Calculated properties

orthorhombic Th2Al2C3 (Pnnm), (1 0 0) face by r2SCAN+rVV10 => specific surface energy 1.78 J/m²